Q: What does PW6B95-D3(BJ)//ωB97X-D3(BJ) give for gaseous Ni(SiHCl2)Cp (remark: a ground state's spin is unsure)?
A: The triplet energy relative to the singlet state is 7.8 kJ mol⁻¹.

Q: What does ωB97M-V//ωB97X-D3(BJ) give for gaseous RuO2(SiH3O)2?
A: The triplet energy relative to the singlet state is 35.0 kJ mol⁻¹.

Task: estimate the r2SCAN-D4//PBE0-D3(BJ) result for gaseous HfBr2.
Answer: singlet–triplet gap, E(triplet) − E(singlet) 14.5 kJ mol⁻¹

Task: estimate the r2SCAN-D4//PBE0-D3(BJ) result for gaseous [MoMe5]2 (remark: a ground state's spin is unsure).
Answer: singlet–triplet gap, E(triplet) − E(singlet) 0.1 kJ mol⁻¹

Task: estimate the r2SCAN-D4//PBE0-D3(BJ) result for gaseous HfH2.
Answer: singlet–triplet gap, E(triplet) − E(singlet) 10.4 kJ mol⁻¹

Task: estimate the r2SCAN-D4//ωB97X-D3(BJ) result for gaseous Mo(N(CH3)2)3(OSiH3).
Answer: triplet energy relative to the singlet state 10.9 kJ mol⁻¹

Task: estimate the ωB97M(2)//PBE0-D3(BJ) result for gaseous Ni(thd)2 (thd: 2,2,6,6-tetramethyl-3,5-heptanedionato) (remark: a ground state's spin is unsure).
Answer: singlet–triplet gap, E(triplet) − E(singlet) 52.4 kJ mol⁻¹

Task: estimate the r2SCAN-D4//PBE0-D3(BJ) result for gaseous ScCl (remark: a ground state's spin is unsure).
Answer: singlet–triplet gap, E(triplet) − E(singlet) -7.5 kJ mol⁻¹

Q: What does PW6B95-D3(BJ)//ωB97X-D3(BJ) give for gaseous Co(C2H5)I(CO)2(NO) (remark: spin-contaminated)?
A: The triplet energy relative to the singlet state is 33.1 kJ mol⁻¹.

Q: What does ωB97M(2)//PBE0-D3(BJ) give for gaseous LaBr (remark: a ground state's spin is unsure)?
A: The singlet–triplet gap, E(triplet) − E(singlet) is 11.1 kJ mol⁻¹.

Q: What does ωB97M-V//ωB97X-D3(BJ) give for gaseous Ni(SiH2Cl)Cl (remark: a species has a lower, rearranged form)?
A: The triplet energy relative to the singlet state is 24.0 kJ mol⁻¹.

Q: What does r2SCAN-D4//PBE0-D3(BJ) give for gaseous RhI3?
A: The singlet–triplet gap, E(triplet) − E(singlet) is 0.3 kJ mol⁻¹ and the energy of the quintet relative to the singlet is 8.3 kJ/mol.